Computed values

We ran DFT (r2SCAN) on tantalum nitride (Fm3̄m) (in shear on (001) along [110], other stresses relaxed) (remark: in r2SCAN the structure is unstable, or nearly so, even before it's strained) and found that its volume change (at 16.6% shear strain) is 0.4 %, its volume change (at 17.5% shear strain) is 0.4 %, its volume change (at 21% shear strain) is 0.5 %, its volume change (at 24.5% shear strain) is 0.6 %, its volume change (at 28% shear strain) is 0.7 % and its volume change (at 31.5% shear strain) is 0.8 %.

We ran DFT (r2SCAN) on ordered C-for-Si substitution (1 per 16 Si sites) in silicon (Fd3̄m) (neutral Si15C cell of symmetry F-43m, in tension along [111], other stresses relaxed) (remark: the structure may change to another form before the highest stress) and found that its volume change (at 20% tensile strain) is 15.7 %, its volume change (at 22.5% tensile strain) is 17.8 % and its volume change (at 25% tensile strain) is 20.0 %.

When indium antimonide (F4̄3m) (in tension along [110], other stresses relaxed) is calculated with DFT (r2SCAN), the volume change (at 1% tensile strain) is 0.5 %, the volume change (at 2.5% tensile strain) is 1.1 %, the volume change (at 5% tensile strain) is 2.1 %, the volume change (at 7.5% tensile strain) is 3.1 %, the volume change (at 10% tensile strain) is 3.9 % and the volume change (at 12.5% tensile strain) is 4.5 %.

When ordered Sc-for-In substitution (1 per 8 In sites) in indium phosphide (F4̄3m) (neutral In7ScP8 cell of symmetry F-43m, in tension along [111], other stresses relaxed) is calculated with DFT (r2SCAN), the volume change (at 1% tensile strain) is 0.5 %, the volume change (at 2.5% tensile strain) is 1.2 %, the volume change (at 5% tensile strain) is 2.5 %, the volume change (at 7.5% tensile strain) is 3.9 %, the volume change (at 10% tensile strain) is 5.4 % and the volume change (at 12.5% tensile strain) is 7.1 %.